First-principles data

| crystal | symmetry | system | method | remark | result |
|---|---|---|---|---|---|
| amorphous In-Ga-Zn oxide (In:Ga:Zn = 2:1:1) | - | O atom (neighbours Zn at 2.01 Å (which has 4 O), In at 2.15 Å (6 O), In at 2.16 Å (6 O), In at 2.18 Å (5 O); 2.27 Å from the defect) at an O vacancy holding one H (charge +1; as H on metal; the missing O was bonded to 3 In and 1 Zn; nearest metals In at 2.0 Å, Zn at 2.0 Å, In at 2.3 Å, In at 2.4 Å and Ga at 3.2 Å) | HSE06 on r2SCAN geometries | such values missed their lab check; a learned potential made the glass | ¹⁷O quadrupolar coupling constant C_Q -2.75 MHz; EFG asymmetry parameter η 0.16 |
| InGaZnO$_{4}$ (amorphous, quench rate = 270 K/ps) | - | O atom (neighbours Zn at 2.01 Å (which has 4 O), Zn at 2.05 Å (4 O), Zn at 2.05 Å (4 O), In at 2.19 Å (6 O)), defect-free, melt-quenched sample 5, broadened by 1 eV, energy scale aligned to the experimental peak of ZnO | r2SCAN with half a core hole | not checked against measurements; a learned potential made the glass | O K-edge absorption cross section at the 1st of 3 peaks 0.91 Mb; σ$_{abs}$ at O K-edge peak 2 of 3 0.96 Mb; O K-edge XANES peak cross-section (peak 3 of 3) 0.69 Mb |
| a free-standing (-111) film of 6 cation layers cut from monoclinic (P21/c) HfO2 | - | bare, doped with 1 Ca for Hf and 1 O vacancy per 44 Å² cell, dopants in the second cation layer | LDA on r2SCAN+rVV10 geometries | the same calculation in r2SCAN+rVV10 missed its lab check; includes a move of the O vacancy to the surface | energy change on moving Ca from the film's middle to the site, negative if favorable -1.086 eV per Ca |
| carbon (C) | Fd$\bar{3}$m, no. 227 | Be$_\text{C}$–H$_\text{i}$, charge 0, Cs symmetry, local vibrational mode: the highest of 3, an asymmetric C-H-Be stretch | r2SCAN meta-GGA | may depend on the cell's size and k-points | wave number within the harmonic approximation 2918 cm⁻¹; ω$_{harm}$ (defect H → D) 2135 cm⁻¹; harmonic LVM frequency ω with ¹³C instead of ¹²C at one C neighbor 1.10 Å from the defect H atom 2913 cm⁻¹ |
| hafnia (HfO$_{2}$) | Pca2$_{1}$, no. 29 | Ti$_\text{Hf}$–H$_\text{i}$, defect charge -2, electron spin 1/2, point symmetry ~C1 | r2SCAN on HSE06 geometries | the electron may be partly the host's own | spin population summed over all H atoms 0.01 electrons; spin population summed over all Hf atoms 0.03 electrons; spin population summed over all O atoms 0.06 electrons; spin population summed over all Ti atoms 0.91 electrons |
| copper(I) oxide (Cu$_{2}$O) | Pn$\bar{3}$m, no. 224 | Na$_\text{Cu}$–Zn$_\text{Cu}$, lowest-energy configuration for each charge state | HSEsol | not checked against measurements | relaxation volume in charge state +1 with the Fermi level at the valence band maximum 10.2 Å3; relaxation volume for q = +1, E$_{F}$ at the CBM 13.9 Å3; biaxial strain coefficient of the defect formation energy ((001) plane, tensile positive), lowest value over all orientations, charge state +1, Fermi energy at the valence-band edge -22 meV/%; max. slope of formation energy vs. (001) biaxial tensile strain across orientational variants of the defect, q = +1, E$_{F}$ = VBM -20 meV/%; strain sensitivity of the defect formation energy under [110] uniaxial tensile stress, signed minimum over orientations (q = +1, Fermi level at VBM) -24 meV/%; maximum strain derivative of the defect formation energy over orientations, uniaxial tension along [110], charge state +1, Fermi level at the VBM 10 meV/% |
| amorphous In-Ga-Zn oxide (In:Ga:Zn = 1:3:6) | - | Zn atom (with a share of the trapped electrons; neighbours O at 1.92, 1.92 and 2.33 Å; nearest metal Zn at 2.45 Å; 4.58 Å from the defect) at interstitial H (charge -1; as a hydroxyl; nearest metals Zn at 2.4 Å, Ga at 2.4 Å, Zn at 2.5 Å, Zn at 2.6 Å and Ga at 2.6 Å) | HSE06 ΔSCF on r2SCAN geometries | not checked against measurements; a learned potential made the glass; metals trap two of the electrons, and in HSE06 such forms are almost never as stable as charge +1; includes a lasting rearrangement of the glass; without the cell's charged background, about 0.2 eV higher per unit of positive charge | Zn 2p core-level binding energy shift relative to the Zn average in the defect-free film -0.13 eV |
| m-zirconium dioxide | - | Cl$_\text{O}$–Sc$_\text{Zr}$, O site (3 × Zr, 2.05–2.16 Å), q = 0 | r2SCAN meta-GGA | - | Bader atomic charge at a single O site (distance to defect centre: 2.2 Å) -1.29 e; O Bader charge averaged over 2 atoms of the type with the lower signed value among 2 types 2.3 Å from the defect center -1.35 e; Bader charge of one O atom 2.3 Å from the defect center (higher value of the 2 types at that distance) -1.30 e; Bader atomic charge at a single O site (distance to defect centre: 2.9 Å) -1.35 e; Bader atomic charge at a single Zr site (distance to defect centre: 3.1 Å) 2.62 e; Bader atomic charge at a single O site (distance to defect centre: 3.2 Å) -1.34 e |
| wurtzite InN | P63mc | interstitial O, charge +1, 1 unpaired electron, no free-carrier scattering, 1e20 defects/cm³, averaged over directions | HSE06 (partly with r2SCAN force constants) + T-matrix and Boltzmann transport | the same calculation in r2SCAN missed its lab check on dopants that give free carriers; the defect's scattering is probably a little low; leaves out scattering by the defect's spin or reorientation; from a small supercell, whose images affect the defect strongly; rough, as an atom is too loosely held to be harmonic | lattice thermal conductivity at room temperature with defect scattering from force-constant changes only (defect mass neglected) 69.1 W m⁻¹ K⁻¹ |
| amorphous 1:4:1 indium-gallium-zinc oxide | - | O atom (bonded to 1 In and 2 Ga; 3.49 Å from the defect) at an O vacancy (charge 0; the missing O was bonded to 3 Ga; nearest metals Ga at 1.5 Å, Ga at 1.6 Å, Ga at 2.6 Å, Ga at 3.5 Å and Zn at 3.5 Å) | r2SCAN meta-GGA | not checked against measurements; a learned potential made the glass; with the core hole its sign may differ | initial-state O 1s core-level shift (CLS) from the mean O binding energy in the defect-free film -0.20 eV; O 1s BE shift (initial state only, same atom, defective minus pristine) 0.22 eV |
| clean W(110) | - | one impact of a neutral 75 eV Ar atom, incidence: normal, aim offset: 0.1 Å from the highest W, impact parameters: 0.10 Å (W, top) and 1.48 Å (W, 2.1 Å below top), slab: 0 K, depth origin: highest host atom (negative = above) | r2SCAN molecular dynamics | one trajectory, not a mean | projectile depth in the 21.7 fs snapshot -1.30 angstrom; projectile depth in the 27.2 fs snapshot -1.95 angstrom; projectile depth in the 32.3 fs snapshot -2.58 angstrom; projectile depth in the 37.3 fs snapshot -3.21 angstrom; projectile depth in the 42.3 fs snapshot -3.85 angstrom |
| tetragonal (P4mm) KNbO$_{3}$(001) sandwiched between short-circuited Au(001) electrodes | - | 16 cation planes thick, ending in NbO2 below and KO above, fcc Au strained to fit the film, abrupt single-domain model, polarized toward the top interface, at the interface that the polarization points toward | r2SCAN+rVV10 | not checked against measurements | number of contacts per unit area between film K and electrode Au atoms 31.7 per nm²; shortest contact distance between film K and electrode Au atoms 3.05 angstrom; average K–Au contact length (K in the film, Au in the electrode) 3.77 angstrom |
| outward O diffusion at Ru(10$\bar{1}$1) | - | surface coverage of 10.6 O atoms per nm², 7 per supercell, most weakly adsorbed atom going from its most favorable site no deeper than 2.15 Å to its most favorable surface site, the rest left on the surface | r2SCAN+rVV10 + harmonic transition-state theory on rescaled rev-vdW-DF2 geometries and vibrations | not checked against measurements; a host atom moved far off its site | log₁₀(k/s⁻¹) at 200 °C 9.1; log₁₀(k/s⁻¹) at 300 °C 9.8; log₁₀(k/s⁻¹) at 400 °C 10.3 |
| the transition state of the gas-phase protolysis W(OH)2F4 + H2O → W(OH)3F3 + HF | - | singlet path | ωB97X-D3(BJ) | - | r(H–F) for the bond being formed 1.08 angstrom; MBO(H···F) for the bond being formed 0.59 |
| amorphous Ga-Zn oxide (Ga:Zn = 2:1) | - | O atom (bonded to 3 Ga; 2.47 Å from the defect) at interstitial H (charge -1; as H on metal; nearest metals Ga at 1.6 Å, Zn at 1.8 Å, Ga at 2.9 Å, Ga at 3.2 Å and Zn at 3.2 Å) | r2SCAN meta-GGA | not checked against measurements; a learned potential made the glass; usually not the lowest form at this charge; without the cell's charged background, about 0.2 eV higher per unit of positive charge; with the core hole its sign may differ | initial-state O 1s core-level shift (CLS) from the mean O binding energy in the defect-free film -0.30 eV; O 1s BE shift (initial state only, same atom, defective minus pristine) -0.66 eV |
| amorphous 1:1:2 indium-gallium-zinc oxide | - | O atom (bonded to 2 In and 1 Zn at 1.96 to 2.07 Å), defect-free, melt-quenched sample 8 | r2SCAN with semicore states | such values missed their lab check; a learned potential made the glass | ¹⁷O quadrupolar coupling constant C_Q 3.81 MHz |
| alpha-quartz SiO$_{2}$(0001) bearing 9.7 geminal silanol groups per square nanometer | - | surface O atom (bonded to Si, and to In of the adsorbate; accepting an H bond from O; level with the adsorbate-free surface's top heavy atom) beside the adsorbed product of the step O-H* + InMe3 → O-InMe2* + CH4, at a coverage of 0.70/nm² | r2SCAN+rVV10 | the product may have lower forms | d(O–Si) 1.60 angstrom; O–In bond length to the adsorbate 2.12 angstrom; d(H···A) of the H-bond accepted from O 1.60 angstrom |
| W/Ag(111) (single adatom, 1.5% biaxial tensile strain) | - | - | DFT (PBEsol) | not checked against measurements | surface migration energy by the hopping mechanism, easiest direction 0.030 eV |
| bare β-Ga2O3(010) | - | ordered monolayer of the amine C6H7N (R-NH2 → RNH2*, R = phenyl), 4.37 molecules per nm², 3 per cell | rev-vdW-DF2 | this kind of calculation missed its lab check; such changes were mostly too negative | work function shift ΔΦ on coating (vacuum-level step, excluding band bending) -2.16 eV |
| zircon-type hafnium silicate | - | F$_\text{O}$–Ti$_\text{Hf}$, charge -1, Cs symmetry, local vibrational mode: the only one, mainly a stretch of Si-F, in a phonon gap | r2SCAN meta-GGA | its lab check passed, but had no case like this | ²⁸Si→³⁰Si isotope shift of the harmonic frequency for one Si atom 1.64 Å from the defect's F -9.5 cm⁻¹ |
| polar orthorhombic (Pca21) HfO$_{2}$ with Ca on 6.25% of the cation sites and Ta on 12.5% of the cation sites | - | unstressed, disorder represented by a single Hf$_{26}$Ta$_{4}$Ca$_{2}$O$_{64}$ quasirandom cell | DFT-LDA | - | average clamped static dielectric constant 23.0; static dielectric tensor component ε$_{11}$ at fixed strain, with 1 along the long axis a 20.1; static dielectric tensor component ε$_{22}$ at constant strain 26.7; polar-axis (c) static dielectric constant, strain-clamped 22.2 |
| amorphous In-Zn oxide (In:Zn = 5:1) | - | O atom (bonded to 3 In; 3.63 Å from the defect) at an O vacancy (charge 0; the missing O was bonded to 3 In; nearest metals In at 1.8 Å, In at 1.9 Å, In at 2.2 Å, Zn at 3.4 Å and Zn at 3.5 Å) | LAK on r2SCAN geometries | such values missed their lab check; a learned potential made the glass; it may ionize in a larger cell; includes a lasting rearrangement of the glass | ¹⁷O quadrupolar coupling constant C_Q 3.01 MHz |
| a-GaZnO (Ga:Zn = 1:1) | - | O atom (neighbours Ga at 1.91 Å (which has 4 O), Zn at 1.92 Å (4 O), Zn at 1.98 Å (4 O), Zn at 2.17 Å (4 O); 3.84 Å from the defect) at an O vacancy (charge 0; the missing O was bonded to 2 Ga and 1 Zn; nearest metals Ga at 1.5 Å, Ga at 1.7 Å, Ga at 3.5 Å, Ga at 3.6 Å and Zn at 3.6 Å) | r2SCAN with a full core hole | such values missed their lab check; a learned potential made the glass; includes a lasting rearrangement of the glass | change in oxygen K-edge X-ray absorption onset energy from that of the same atom without the defect 0.60 eV; shift in the center of gravity of the O K-edge absorption relative to the same atom without the defect -0.02 eV |
| the reaction Rh(C2H4)2(acac)* → Rh(CH3C(O)CHC(CH2)O)(C2H4)2* + H* on Rh(211) precovered with 11.2 B per nm² | - | 1.78 nm² cell, acac: acetylacetonate | r2SCAN+rVV10//rev-vdW-DF2 | the same calculation in rev-vdW-DF2 missed its lab check on clean surfaces' barriers; the slab's lower magnetic state isn't used | forward barrier E$_{a}$,fwd, referenced to the adsorbed reactant 0.64 eV; transition-state level on the energy profile, with the gas-phase reactant as zero -2.65 eV |